Relaxed structures from a DFT study of these cases:
- Zn on In's site with added H near the interface of amorphous HfO2 on amorphous In2O3
- Zn on In's site near the interface of amorphous HfO2 on amorphous In2O3

They can include metastable forms and reference structures, such as a clean host or a free molecule. Learned potentials proposed many of the starting structures, and made any amorphous part.

A periodic cell (HHf40In51O158Zn), relaxed in r2SCAN:
251
Lattice="11 0 0 0 11 0 0 0 26.2338" pbc="T T T"
O 10.895 9.523 0.021
O 9.533 7.162 0.217
Hf 7.707 8.217 0.183
O 5.918 9.519 0.169
Hf 5.557 5.563 0.331
O 0.037 4.617 0.399
In 9.858 0.283 0.612
O 1.08 0.845 0.581
In 1.833 5.764 0.606
O 3.906 6.566 0.596
O 7.755 0.922 0.732
O 2.741 3.726 1
O 2.86 9.67 1.148
In 5.758 0.368 1.364
In 0.784 2.953 1.429
O 3.798 1.299 1.582
In 4.451 8.374 1.597
O 6.508 7.268 1.679
O 8.681 9.342 1.654
O 9.912 2.03 1.895
In 10.703 8.336 1.925
In 7.923 2.899 2.053
O 5.597 4.619 2.082
O 1.491 7.264 2.137
In 2.147 0.152 2.468
O 6.119 1.989 2.676
In 4.208 3.084 2.695
O 1.009 4.748 2.912
O 8.241 4.777 2.969
O 5.546 9.973 3.007
O 0.218 10.168 3.065
O 1.375 1.948 3.288
In 7.455 9.097 3.289
In 6.457 5.93 3.489
O 4.296 7.407 3.516
In 10.132 5.308 3.627
O 9.982 7.429 3.749
In 2.364 6.424 3.827
In 10.281 1.452 3.909
O 8.248 2.041 4.129
O 3.518 4.495 4.18
O 2.69 10.491 4.462
In 6.335 0.932 4.61
O 4.318 1.985 4.622
O 7.126 7.561 4.559
In 1.604 3.585 4.665
O 10.458 3.424 4.798
O 7.903 10.434 4.799
In 4.263 8.966 4.975
In 0.818 9.563 5.037
O 6.406 4.947 5.426
O 2.26 8.015 5.358
O 10.704 0.438 5.649
In 8.258 3.536 5.607
O 1.302 5.559 5.587
O 9.201 5.44 5.695
In 8.933 7.47 5.674
In 4.802 3.623 5.844
O 5.106 10.665 6.026
In 3.214 0.804 6.074
O 6.631 2.329 6.284
O 1.841 2.511 6.44
O 10.353 8.852 6.437
In 8.984 10.535 6.562
O 4.658 7.855 6.773
In 10.772 4.835 6.975
In 2.639 6.659 7.043
O 4.152 5.07 7.244
In 6.012 6.208 7.189
O 7.602 7.78 7.277
O 9.648 2.985 7.392
In 0.324 1.491 7.498
O 4.173 2.169 7.52
O 1.851 10.804 7.472
O 7.421 10.73 7.904
In 5.951 1.216 7.978
In 5.925 9.084 8.124
O 1.535 4.926 8.15
O 10.172 6.44 8.221
O 10.124 10.978 8.358
In 2.919 3.495 8.505
O 7.367 4.953 8.541
In 0.293 9.075 8.527
O 1.752 7.601 8.663
O 4.644 10.662 8.967
In 8.344 6.903 9.098
O 5.923 7.166 9.171
In 8.639 3.248 9.285
In 2.599 0.223 9.434
O 1.458 2.07 9.357
O 6.723 2.321 9.537
In 0.653 5.962 9.724
O 9.543 8.703 9.721
O 10.297 4.274 9.943
In 8.646 10.659 9.928
O 4.032 4.114 10.133
In 6.035 4.37 10.101
O 6.84 9.54 10.148
O 1.258 9.909 10.313
O 9.289 1.615 10.702
Zn 6.254 7.699 11.031
In 0.251 2.866 11.093
In 5.299 10.633 11.052
O 8.087 6.809 11.231
O 3.525 0.667 11.268
O 7.67 3.961 11.365
O 1.556 4.683 11.388
O 0.37 7.146 11.41
O 5.541 5.885 11.68
In 9.568 8.19 11.839
In 3.521 5.156 11.93
In 1.764 8.733 11.901
O 8.735 10.124 12.154
In 7.829 2.098 12.269
O 3.077 7.178 12.31
O 5.458 8.895 12.404
O 6.394 0.651 12.46
H 5.948 5.788 12.564
O 1.048 1.845 12.761
In 3.191 1.921 12.832
O 10.152 4 12.925
In 8.352 5.255 12.872
O 4.428 3.521 12.993
In 0.455 5.677 12.997
O 0.105 9.077 13.297
O 9.605 6.855 13.527
O 3.012 9.461 13.465
In 6.987 9.916 13.565
In 10.117 10.846 13.634
O 9.239 1.679 13.897
Hf 4.215 7.903 13.947
O 7.097 3.174 14.045
O 1.539 4.196 14.245
O 6.827 5.724 14.23
O 4.11 5.808 14.157
Hf 0.128 2.805 14.511
O 3.757 1.103 14.645
Hf 5.366 4.165 14.723
O 6.053 8.285 14.809
O 8.779 9.403 14.778
O 0.838 6.558 14.905
In 2.248 10.64 14.928
O 0.463 0.699 15.118
O 6.938 0.345 15.239
Hf 10.458 8.014 15.21
Hf 2.522 5.55 15.536
Hf 7.973 2.256 15.631
O 9.613 3.705 15.631
O 1.124 9.069 15.755
O 3.597 3.823 15.912
O 3.328 7.45 15.895
Hf 7.009 6.949 16.018
O 9.053 6.571 16.152
Hf 4.952 0.727 16.306
O 5.938 2.695 16.282
O 3.77 10.042 16.389
O 0.944 2.637 16.538
O 5.741 5.44 16.508
O 9.252 0.905 16.591
Hf 8.165 10.175 16.646
O 9.885 9.054 17.015
Hf 9.319 4.867 17.277
O 7.098 8.545 17.276
Hf 2.406 8.681 17.258
Hf 0.167 0.994 17.413
O 1.963 5.221 17.427
O 8.035 3.314 17.498
O 6.366 0.066 17.624
O 3.675 1.345 17.725
Hf 2.615 3.217 17.67
Hf 6.254 4.152 17.955
O 1.377 10.463 17.984
O 0.84 7.543 18.095
O 7.608 5.738 18.214
O 4.414 3.682 18.538
O 10.658 4.593 18.697
O 8.54 10.228 18.823
O 1.481 1.794 18.937
O 10.057 1.662 19.019
Hf 10.274 8.698 18.987
Hf 6.527 9.75 19.105
O 3.183 9.09 19.165
Hf 1.3 5.926 19.343
Hf 2.918 0.221 19.384
O 5.851 7.926 19.444
O 2.14 3.977 19.655
O 3.234 6.312 19.677
O 9.056 7.373 19.788
O 4.935 10.742 19.95
Hf 0.224 3.064 20.119
O 6.183 4.548 20.077
Hf 7.169 6.488 20.185
Hf 8.948 0.642 20.411
O 10.572 10.106 20.382
Hf 4.118 3.789 20.522
O 7.218 1.863 20.584
O 0.495 7.619 20.587
Hf 4.062 7.779 20.554
O 3.705 1.804 20.733
O 7.203 10.312 21.019
O 0.3 5.049 21.148
O 8.477 5.232 21.25
O 2.005 10.832 21.215
O 9.585 2.578 21.315
Hf 5.635 0.862 21.53
O 5.506 6.707 21.533
Hf 7.478 3.571 21.793
Hf 9.909 6.646 21.835
Hf 0.906 9.229 21.825
O 1.106 2.591 21.964
O 3.211 4.788 22.005
O 7.847 7.664 21.965
O 5.391 2.937 22.136
O 2.795 8.148 22.076
O 9.27 0.24 22.369
O 4.268 0.036 22.738
O 10.039 8.631 22.655
Hf 2.483 1.164 22.826
Hf 8.047 9.641 22.871
Hf 1.322 4.543 23.011
O 6.502 4.842 23.19
O 0.661 6.561 23.186
Hf 10.229 1.884 23.262
Hf 6.543 6.853 23.372
O 6.79 0.372 23.501
O 8.201 2.814 23.477
Hf 4.474 4.459 23.618
O 6.171 8.887 23.586
O 0.793 0.651 23.703
O 3.022 2.886 23.832
O 9.212 6.359 23.86
O 1.191 9.104 23.872
O 10.744 3.759 23.98
O 4.611 6.484 24.01
Hf 2.666 7.367 24.037
O 2.509 5.296 24.508
Hf 5.054 10.357 24.523
Hf 10.494 7.947 24.693
O 8.597 9.08 24.789
O 3.118 0.473 24.878
O 3.571 8.967 24.901
O 9.394 1.197 25.011
Hf 7.464 1.841 25.097
In 9.42 4.872 25.372
O 6.913 6.601 25.431
O 4.996 3.952 25.514
O 5.505 1.191 25.572
O 1.314 7.43 25.623
Hf 1.848 10.087 25.641
In 3.568 2.287 25.88
O 7.882 3.638 26.174

A periodic cell (HHf40In51O158Zn), relaxed in r2SCAN:
251
Lattice="11 0 0 0 11 0 0 0 26.2338" pbc="T T T"
O 10.89 9.52 0.012
O 9.528 7.155 0.214
Hf 7.706 8.201 0.174
O 5.902 9.506 0.19
Hf 5.586 5.524 0.333
O 0.023 4.616 0.409
In 9.852 0.276 0.612
O 1.082 0.842 0.578
In 1.839 5.747 0.563
O 3.924 6.525 0.559
O 7.748 0.917 0.737
O 2.739 3.715 0.996
O 2.85 9.664 1.144
In 5.752 0.356 1.374
In 0.783 2.95 1.426
In 4.436 8.344 1.528
O 3.797 1.29 1.586
O 8.677 9.34 1.642
O 6.521 7.245 1.673
O 9.915 2.026 1.886
In 10.703 8.325 1.898
In 7.924 2.886 2.056
O 5.599 4.596 2.094
O 1.485 7.244 2.098
In 2.146 0.152 2.459
O 6.122 1.977 2.682
In 4.211 3.056 2.71
O 1.016 4.745 2.922
O 8.236 4.743 3.031
O 5.538 9.976 3.046
O 0.206 10.178 3.04
O 1.385 1.95 3.285
In 7.451 9.091 3.272
O 4.282 7.37 3.442
In 6.438 5.923 3.496
In 10.14 5.321 3.626
O 9.99 7.445 3.739
In 2.353 6.397 3.787
In 10.294 1.438 3.896
O 8.261 2.005 4.123
O 3.524 4.452 4.193
O 7.122 7.56 4.542
O 2.683 10.498 4.464
In 6.361 0.913 4.616
O 4.361 1.929 4.65
In 1.592 3.575 4.677
O 10.448 3.415 4.776
O 7.903 10.403 4.813
In 4.23 8.95 4.868
In 0.794 9.543 4.994
O 2.225 8.003 5.284
O 6.412 4.958 5.442
O 10.737 0.445 5.649
In 8.282 3.556 5.557
O 1.304 5.551 5.581
O 9.224 5.468 5.692
In 8.916 7.492 5.662
In 4.825 3.612 5.844
In 3.239 0.772 6.103
O 5.104 10.554 6.083
O 6.666 2.339 6.265
O 1.883 2.504 6.445
O 10.351 8.862 6.433
O 4.609 7.788 6.625
In 9.007 10.56 6.564
In 10.772 4.899 7.007
In 2.656 6.655 6.995
In 5.982 6.237 7.221
O 4.166 5.047 7.263
O 7.558 7.831 7.251
O 9.668 3.047 7.397
In 0.353 1.538 7.501
O 4.212 2.155 7.516
O 1.896 10.798 7.528
In 5.829 9.216 7.87
O 7.432 10.768 7.877
In 6.029 1.302 8.008
O 1.564 4.947 8.137
O 10.176 0.032 8.331
O 10.151 6.465 8.275
In 2.936 3.495 8.487
In 0.389 9.131 8.501
O 7.312 5.118 8.605
O 1.786 7.607 8.623
O 4.744 10.742 9.034
In 8.319 7.072 9.081
O 5.732 7.478 9.094
In 8.714 3.404 9.309
O 1.5 2.064 9.367
In 2.662 0.242 9.49
O 6.84 2.398 9.523
In 0.715 5.985 9.731
O 9.651 8.787 9.694
O 10.429 4.299 9.943
In 8.844 10.795 9.969
In 6.033 4.309 10.134
O 7.014 9.721 10.149
O 4.027 3.988 10.156
O 1.335 9.891 10.341
O 9.396 1.719 10.692
H 7.243 8.954 10.71
Zn 5.35 7.521 10.946
In 0.329 2.843 11.123
O 7.917 7.253 11.126
In 5.403 10.775 11.099
O 3.565 0.66 11.339
O 7.814 4.105 11.32
O 1.604 4.689 11.468
O 0.46 7.106 11.461
O 5.662 5.729 11.668
In 9.681 8.219 11.804
In 3.595 5.127 11.939
O 3.504 7.313 11.918
In 1.872 8.658 11.891
O 8.903 10.171 12.112
O 6.651 0.764 12.381
In 8.076 2.325 12.36
O 5.573 8.994 12.379
In 7.69 5.754 12.608
O 1.04 1.641 12.796
In 3.15 1.911 12.899
O 10.21 3.68 12.86
In 0.204 5.512 12.984
O 4.418 3.469 13.053
O 0.164 9.02 13.306
O 9.45 6.781 13.398
O 3.029 9.304 13.534
In 7.101 10.006 13.531
In 10.274 10.863 13.566
Hf 4.347 7.858 13.946
O 9.235 1.587 14.009
O 7.083 3.21 14.086
O 3.97 5.815 14.058
O 1.477 4.13 14.262
O 6.722 5.77 14.418
Hf 0.112 2.72 14.544
O 3.771 1.008 14.648
Hf 5.342 4.182 14.739
O 0.756 6.518 14.805
O 6.083 8.327 14.849
O 8.822 9.435 14.75
In 2.273 10.55 14.957
O 6.924 0.346 15.248
O 0.498 0.627 15.186
Hf 10.432 8.015 15.188
Hf 2.44 5.542 15.499
Hf 7.952 2.26 15.648
O 9.626 3.691 15.637
O 1.125 8.989 15.778
O 3.552 3.836 15.901
O 3.339 7.408 15.885
O 9.038 6.587 16.147
Hf 6.978 6.94 16.136
Hf 4.949 0.71 16.327
O 5.9 2.698 16.292
O 3.772 10.009 16.457
O 9.239 0.915 16.642
O 0.921 2.602 16.584
O 5.628 5.461 16.586
Hf 8.174 10.187 16.633
O 9.88 9.052 17.005
Hf 9.32 4.865 17.251
Hf 2.421 8.625 17.274
O 7.092 8.585 17.319
Hf 0.159 0.957 17.445
O 1.903 5.211 17.404
O 8.014 3.342 17.491
O 6.384 0.098 17.639
O 3.64 1.336 17.715
Hf 2.591 3.212 17.661
Hf 6.218 4.152 17.957
O 1.362 10.413 18.008
O 0.823 7.523 18.103
O 7.576 5.774 18.172
O 4.393 3.644 18.546
O 10.626 4.586 18.707
O 8.547 10.226 18.833
O 10.044 1.658 19.043
O 1.468 1.764 18.967
Hf 10.271 8.698 18.982
Hf 6.529 9.759 19.103
O 3.174 9.065 19.189
Hf 1.274 5.91 19.338
Hf 2.903 0.203 19.378
O 5.84 7.934 19.456
O 2.118 3.966 19.646
O 3.22 6.288 19.657
O 9.052 7.368 19.784
O 4.926 10.758 19.93
Hf 0.207 3.053 20.122
O 6.175 4.55 20.065
Hf 7.162 6.488 20.171
Hf 8.938 0.637 20.421
O 10.567 10.098 20.389
Hf 4.099 3.784 20.519
Hf 4.05 7.749 20.549
O 7.211 1.862 20.592
O 0.486 7.608 20.588
O 3.689 1.799 20.745
O 7.188 10.316 21.027
O 0.285 5.042 21.153
O 8.461 5.233 21.246
O 2.002 10.822 21.224
O 9.571 2.58 21.331
Hf 5.614 0.867 21.513
O 5.506 6.682 21.524
Hf 7.473 3.568 21.797
Hf 9.898 6.644 21.828
Hf 0.901 9.218 21.816
O 1.092 2.584 21.972
O 3.193 4.787 22.004
O 7.837 7.667 21.96
O 5.38 2.944 22.127
O 2.791 8.134 22.073
O 9.266 0.235 22.38
O 4.27 0.033 22.739
O 10.032 8.625 22.655
Hf 2.475 1.159 22.824
Hf 8.039 9.638 22.874
Hf 1.31 4.54 23.009
O 6.497 4.833 23.201
O 0.653 6.559 23.185
Hf 10.223 1.882 23.269
Hf 6.533 6.846 23.359
O 6.791 0.367 23.523
O 8.192 2.818 23.489
Hf 4.466 4.455 23.611
O 6.168 8.88 23.598
O 0.79 0.655 23.723
O 3.019 2.881 23.83
O 9.206 6.353 23.857
O 1.189 9.105 23.864
O 10.739 3.756 23.99
O 4.597 6.482 23.98
Hf 2.664 7.365 24.028
O 2.498 5.291 24.511
Hf 5.051 10.359 24.521
Hf 10.491 7.941 24.682
O 8.595 9.076 24.789
O 3.12 0.468 24.875
O 3.568 8.96 24.907
O 9.386 1.204 25.022
Hf 7.453 1.835 25.099
In 9.411 4.864 25.369
O 6.905 6.592 25.421
O 4.995 3.936 25.505
O 5.498 1.18 25.585
O 1.309 7.431 25.613
Hf 1.84 10.087 25.63
In 3.563 2.281 25.878
O 7.858 3.652 26.19

A periodic cell (HHf40In51O158Zn), relaxed in r2SCAN:
251
Lattice="11 0 0 0 11 0 0 0 26.2338" pbc="T T T"
O 10.899 9.523 0.032
O 9.53 7.157 0.221
Hf 7.708 8.215 0.194
O 5.913 9.521 0.186
Hf 5.559 5.556 0.336
O 0.032 4.618 0.422
In 9.861 0.283 0.617
O 1.089 0.847 0.587
In 1.83 5.763 0.623
O 3.905 6.561 0.587
O 7.759 0.917 0.74
O 2.744 3.728 1.003
O 2.859 9.677 1.154
In 5.759 0.37 1.378
In 0.792 2.951 1.441
O 3.802 1.303 1.59
In 4.445 8.37 1.586
O 6.509 7.265 1.683
O 8.686 9.339 1.663
O 9.923 2.024 1.897
In 10.711 8.345 1.933
In 7.936 2.895 2.066
O 5.595 4.619 2.089
O 1.497 7.273 2.142
In 2.158 0.157 2.479
O 6.127 1.993 2.683
In 4.213 3.078 2.714
O 1.034 4.761 2.928
O 8.252 4.769 2.999
O 5.549 9.982 3.033
O 0.223 10.182 3.079
O 1.391 1.954 3.299
In 7.457 9.105 3.297
In 6.464 5.93 3.49
O 4.294 7.406 3.502
In 10.15 5.311 3.636
O 9.99 7.431 3.747
In 2.368 6.42 3.832
In 10.294 1.431 3.91
O 8.263 2.024 4.126
O 3.524 4.486 4.2
O 2.702 10.502 4.48
In 6.354 0.934 4.624
O 4.342 1.974 4.637
O 7.134 7.562 4.557
In 1.603 3.582 4.691
O 10.457 3.417 4.765
O 7.919 10.425 4.82
In 4.268 8.976 4.951
In 0.83 9.569 5.051
O 2.256 8.012 5.35
O 6.429 4.965 5.429
In 8.301 3.545 5.593
O 1.311 5.552 5.612
O 10.722 0.439 5.666
O 9.243 5.455 5.723
In 8.942 7.482 5.662
In 4.832 3.636 5.845
In 3.243 0.798 6.109
O 5.129 10.645 6.061
O 6.671 2.347 6.275
O 1.852 2.509 6.472
O 10.374 8.846 6.451
In 9.001 10.528 6.583
O 4.649 7.866 6.732
In 10.795 4.877 7.04
In 2.671 6.66 7.036
In 6.023 6.254 7.179
O 4.187 5.08 7.261
O 7.613 7.841 7.264
O 9.685 3.014 7.389
In 0.344 1.483 7.525
O 4.215 2.195 7.486
O 1.881 10.792 7.514
O 7.438 10.763 7.924
In 5.996 1.278 7.99
In 5.896 9.162 8.099
O 1.591 4.953 8.177
O 10.226 6.49 8.289
O 10.147 10.976 8.367
In 2.935 3.474 8.494
O 7.387 5.05 8.535
In 0.321 9.06 8.542
O 1.832 7.607 8.697
O 4.671 10.761 9.008
In 8.35 6.995 9.074
O 5.833 7.278 9.119
In 8.685 3.326 9.284
O 1.511 2.033 9.393
In 2.616 0.181 9.507
O 6.782 2.405 9.508
O 9.576 8.735 9.731
In 0.713 5.946 9.784
O 10.413 4.247 9.897
In 8.663 10.694 9.943
In 6.047 4.405 10.08
O 4.054 3.941 10.159
H 3.18 7.362 10.168
O 6.834 9.592 10.188
O 1.26 9.867 10.366
O 9.343 1.648 10.675
Zn 6.034 7.664 11.02
In 0.297 2.817 11.104
O 7.986 6.997 11.148
O 3.308 7.297 11.136
In 5.397 10.745 11.092
O 7.777 4.083 11.313
O 3.516 0.5 11.418
O 1.596 4.685 11.482
O 0.373 7.083 11.507
O 5.647 5.774 11.681
In 9.576 8.177 11.838
In 3.611 5.177 11.85
In 1.82 8.624 11.905
O 8.854 10.156 12.122
In 8.051 2.318 12.309
O 6.578 0.815 12.41
O 5.643 8.873 12.614
O 1.038 1.642 12.771
O 10.194 3.665 12.845
In 7.649 5.613 12.76
In 3.164 1.921 12.856
In 0.161 5.498 13.007
O 4.393 3.504 13.088
O 0.152 9.032 13.326
O 9.381 6.761 13.474
O 3.078 8.949 13.54
In 7.129 10.083 13.537
In 10.267 10.89 13.51
O 3.794 5.927 13.936
O 9.183 1.605 13.976
O 7.175 3.585 14.11
Hf 4.63 7.813 14.223
O 1.444 4.13 14.283
O 6.354 6.205 14.358
Hf 0.124 2.695 14.533
O 3.733 0.911 14.568
Hf 5.275 4.291 14.741
O 0.702 6.523 14.816
O 8.818 9.462 14.755
In 2.272 10.407 14.812
O 0.513 0.576 15.131
O 6.931 0.45 15.22
Hf 10.418 8.052 15.209
O 6.148 8.591 15.268
Hf 2.379 5.589 15.499
Hf 7.94 2.313 15.601
O 9.661 3.69 15.641
O 1.162 8.932 15.785
O 3.551 3.915 15.886
O 3.447 7.326 16.048
O 5.88 2.711 16.208
O 9.041 6.58 16.171
Hf 4.911 0.691 16.271
Hf 7.037 6.995 16.295
O 3.723 9.992 16.392
O 9.215 0.936 16.608
O 0.939 2.548 16.557
O 5.711 5.44 16.59
Hf 8.132 10.213 16.616
O 9.908 9.139 16.999
Hf 9.336 4.838 17.261
Hf 2.443 8.631 17.313
Hf 0.152 0.921 17.427
O 1.83 5.187 17.391
O 8.014 3.318 17.473
O 7.313 8.52 17.541
O 6.308 10.96 17.56
O 3.647 1.333 17.674
Hf 2.578 3.218 17.656
Hf 6.231 4.124 17.967
O 1.361 10.402 18.038
O 0.808 7.533 18.111
O 7.598 5.749 18.2
O 4.393 3.631 18.529
O 10.614 4.571 18.726
O 8.544 10.324 18.826
O 1.485 1.771 18.944
O 10.069 1.658 19.034
Hf 10.262 8.72 18.981
Hf 6.555 9.76 19.139
O 3.203 9.089 19.207
Hf 1.258 5.918 19.345
Hf 2.916 0.22 19.388
O 5.824 7.95 19.486
O 2.124 3.974 19.634
O 3.204 6.31 19.63
O 9.056 7.385 19.803
O 4.95 10.803 19.921
Hf 0.223 3.047 20.124
O 6.165 4.556 20.059
Hf 7.164 6.501 20.191
Hf 8.951 0.66 20.429
O 10.557 10.1 20.399
Hf 4.104 3.786 20.515
O 7.217 1.877 20.585
O 0.489 7.622 20.598
Hf 4.042 7.739 20.57
O 3.682 1.81 20.752
O 7.2 10.329 21.047
O 0.293 5.051 21.151
O 2.003 10.827 21.222
O 9.584 2.588 21.328
O 8.46 5.241 21.251
Hf 5.627 0.875 21.527
O 5.504 6.679 21.539
Hf 7.476 3.576 21.808
Hf 9.9 6.655 21.839
Hf 0.899 9.227 21.832
O 1.102 2.592 21.975
O 3.201 4.795 21.992
O 7.836 7.674 21.967
O 5.386 2.951 22.124
O 2.787 8.136 22.09
O 9.275 0.245 22.391
O 4.275 0.035 22.74
O 10.032 8.632 22.667
Hf 2.486 1.166 22.83
Hf 8.047 9.65 22.89
Hf 1.314 4.55 23.013
O 6.502 4.839 23.206
O 0.646 6.562 23.196
Hf 10.232 1.889 23.276
Hf 6.547 6.852 23.381
O 6.795 0.374 23.527
O 8.198 2.815 23.485
Hf 4.466 4.467 23.614
O 6.174 8.886 23.603
O 0.799 0.658 23.721
O 3.028 2.889 23.83
O 9.194 6.363 23.863
O 1.188 9.105 23.884
O 10.742 3.769 23.991
O 4.609 6.491 24.008
Hf 2.665 7.371 24.053
O 2.51 5.297 24.501
Hf 5.058 10.364 24.532
Hf 10.492 7.946 24.701
O 8.6 9.087 24.805
O 3.127 0.48 24.88
O 3.569 8.973 24.913
O 9.399 1.211 25.026
Hf 7.464 1.845 25.111
In 9.419 4.881 25.387
O 6.91 6.602 25.439
O 4.995 3.955 25.509
O 5.506 1.195 25.587
O 1.306 7.419 25.631
Hf 1.848 10.102 25.645
In 3.573 2.294 25.885
O 7.88 3.645 26.189

A periodic cell (HHf40In51O158Zn), relaxed in r2SCAN:
251
Lattice="11 0 0 0 11 0 0 0 26.2338" pbc="T T T"
O 10.903 9.525 0.03
Hf 5.427 5.587 0.221
O 9.514 7.185 0.249
Hf 7.711 8.239 0.212
O 5.879 9.543 0.201
O 10.971 4.623 0.435
O 1.095 0.869 0.547
In 9.824 0.26 0.607
O 3.811 6.616 0.606
O 7.737 0.914 0.724
In 1.747 5.788 0.764
O 2.724 3.754 0.977
O 2.846 9.732 1.134
In 5.742 0.418 1.35
In 0.778 2.929 1.357
O 3.799 1.349 1.571
In 4.41 8.415 1.565
O 8.7 9.396 1.66
O 9.925 2.014 1.845
O 6.504 7.434 1.76
In 10.706 8.416 1.949
In 7.962 2.927 1.996
O 5.569 4.735 2.008
O 1.499 7.387 2.206
In 2.167 0.204 2.459
O 6.12 2.106 2.599
In 4.213 3.173 2.648
O 8.281 4.813 2.911
O 1.062 4.852 2.867
O 0.232 10.249 3.094
O 5.599 10.16 3.101
O 1.386 2.009 3.243
In 7.439 9.126 3.29
In 6.533 5.98 3.406
O 4.282 7.562 3.515
In 10.165 5.352 3.579
O 9.967 7.461 3.717
In 10.309 1.451 3.866
In 2.4 6.527 3.874
O 8.288 2.076 4.041
O 3.534 4.603 4.149
In 6.36 0.991 4.476
O 2.719 10.571 4.471
O 4.306 2.091 4.562
In 1.634 3.644 4.613
O 7.144 7.587 4.591
O 10.486 3.465 4.714
O 7.974 10.493 4.747
In 4.302 9.094 4.981
In 0.875 9.643 5.066
O 6.45 5.005 5.328
O 2.313 8.092 5.427
In 8.335 3.58 5.526
O 1.337 5.603 5.592
In 9 7.514 5.643
O 10.761 0.51 5.651
O 9.263 5.482 5.682
In 4.825 3.732 5.784
O 5.136 10.842 5.993
In 3.222 0.925 6.062
O 6.68 2.421 6.132
O 1.84 2.571 6.399
O 10.407 8.898 6.424
In 9.05 10.569 6.513
O 4.761 8.022 6.783
In 10.837 4.843 6.98
In 6.106 6.349 6.993
In 2.675 6.712 7.075
O 4.26 5.234 7.202
O 7.66 7.815 7.277
O 4.254 2.33 7.432
O 9.649 3.045 7.376
In 0.366 1.565 7.511
O 1.894 10.85 7.513
In 6.019 1.211 7.681
O 7.467 10.67 7.799
O 10.353 6.526 8.143
O 1.65 4.95 8.156
In 5.936 9.182 8.184
O 10.183 0.043 8.34
O 7.388 5.08 8.455
In 0.395 9.16 8.544
In 3.056 3.551 8.571
O 1.833 7.663 8.714
O 4.689 10.848 8.867
In 8.547 6.965 8.984
O 1.558 2.109 9.341
In 8.542 3.368 9.287
O 5.911 7.273 9.256
O 6.879 1.971 9.422
In 2.672 0.223 9.505
In 0.748 5.966 9.73
O 9.62 8.784 9.681
O 10.31 4.349 9.85
In 8.716 10.811 9.872
O 4.239 4.219 10.124
In 6.022 5.223 10.078
O 6.818 9.892 10.207
O 1.357 9.913 10.443
In 5.689 0.664 10.674
O 9.391 1.758 10.654
In 0.272 2.875 10.999
O 8.11 6.974 11.038
Zn 6.436 8.105 10.957
O 3.705 0.926 11.211
O 7.572 4.166 11.212
O 1.565 4.599 11.411
O 0.413 7.051 11.463
O 3.381 7.103 11.832
In 9.671 8.206 11.802
In 1.919 8.534 11.903
In 3.549 5.028 11.954
O 5.661 6.061 12.008
O 9.036 10.229 12.026
O 6.735 1.04 12.384
In 8.215 2.53 12.366
O 0.982 1.621 12.664
O 6.198 8.739 12.743
O 10.113 3.679 12.815
In 7.736 5.659 12.759
In 3.11 1.847 12.94
In 0.202 5.469 12.995
O 4.365 3.44 13.109
In 10.582 -0.001 13.228
O 0.191 9.008 13.308
O 9.446 6.769 13.42
Hf 4.763 7.505 13.423
In 7.336 10.323 13.385
O 3.281 9.022 13.468
O 9.245 1.517 13.981
O 7.181 3.499 14.139
O 1.429 4.034 14.223
O 3.88 5.768 14.207
O 6.541 6.082 14.415
O 3.744 0.844 14.614
Hf 0.106 2.636 14.585
Hf 5.252 4.22 14.801
O 0.707 6.472 14.806
O 8.665 9.278 14.769
In 2.374 10.234 14.862
O 0.627 0.518 15.041
O 6.922 0.366 15.208
Hf 10.379 8.012 15.185
O 5.454 8.126 15.344
Hf 7.935 2.251 15.605
Hf 2.347 5.528 15.613
O 9.66 3.647 15.651
O 1.156 8.857 15.81
O 3.49 3.788 15.949
H 4.863 8.704 15.883
O 5.863 2.626 16.239
O 9.005 6.544 16.179
Hf 4.893 0.661 16.326
Hf 6.912 6.883 16.287
O 3.784 9.855 16.506
O 9.231 0.892 16.593
O 0.896 2.441 16.564
O 5.634 5.32 16.614
O 3.189 7.009 16.61
Hf 8.153 10.161 16.589
O 9.889 9.09 16.992
Hf 9.317 4.818 17.261
Hf 0.117 0.831 17.448
O 1.606 4.971 17.421
Hf 2.352 8.533 17.425
O 7.11 8.557 17.368
O 7.997 3.288 17.457
O 6.35 0.025 17.584
O 3.572 1.221 17.696
Hf 2.528 3.121 17.678
Hf 6.205 4.043 17.998
O 7.527 5.72 18.182
O 0.707 7.431 18.158
O 1.247 10.309 18.152
O 4.366 3.513 18.55
O 10.495 4.499 18.811
O 8.515 10.209 18.827
O 10.025 1.569 19.039
O 1.432 1.693 18.968
Hf 10.224 8.673 18.996
Hf 6.501 9.722 19.101
O 3.127 9.023 19.328
Hf 2.858 0.144 19.431
Hf 1.203 5.818 19.36
O 5.792 7.899 19.499
O 2.085 3.885 19.671
O 3.15 6.218 19.668
O 8.997 7.336 19.781
O 4.918 10.771 19.892
Hf 0.17 2.974 20.132
O 6.127 4.513 20.073
Hf 7.124 6.457 20.203
Hf 8.911 0.58 20.431
O 10.5 10.029 20.446
Hf 4.057 3.714 20.52
O 7.183 1.822 20.572
O 0.436 7.553 20.636
Hf 4.003 7.639 20.609
O 3.623 1.738 20.794
O 7.16 10.269 21.031
O 0.269 4.994 21.181
O 9.542 2.522 21.325
O 8.425 5.195 21.262
O 1.947 10.765 21.265
Hf 5.598 0.815 21.518
O 5.492 6.633 21.604
Hf 7.45 3.518 21.795
Hf 9.863 6.606 21.853
Hf 0.868 9.15 21.854
O 1.049 2.522 22
O 3.182 4.754 21.989
O 7.822 7.637 21.963
O 5.361 2.895 22.119
O 2.756 8.022 22.144
O 9.242 0.197 22.398
O 10.006 8.583 22.697
O 4.25 10.951 22.72
Hf 2.471 1.114 22.83
Hf 8.02 9.601 22.887
Hf 1.287 4.503 23.023
O 6.494 4.774 23.226
Hf 10.221 1.829 23.269
O 0.54 6.486 23.259
Hf 6.61 6.78 23.424
O 6.764 0.323 23.497
O 8.193 2.767 23.466
Hf 4.447 4.43 23.591
O 6.178 8.816 23.645
O 0.794 0.596 23.766
O 2.995 2.857 23.818
O 9.061 6.337 23.875
O 1.174 9.035 23.907
O 10.72 3.709 24.009
Hf 2.66 7.324 24.125
O 4.664 6.416 24.156
O 2.514 5.264 24.463
Hf 5.051 10.326 24.524
Hf 10.468 7.91 24.726
O 8.592 9.092 24.815
O 3.139 0.464 24.853
O 3.553 8.95 24.938
O 9.377 1.159 25.011
Hf 7.447 1.809 25.083
In 9.393 4.832 25.349
O 5.491 1.179 25.547
O 4.961 3.911 25.496
O 6.909 6.597 25.516
Hf 1.824 10.127 25.608
O 1.265 7.348 25.661
In 3.545 2.281 25.863
O 7.879 3.597 26.139
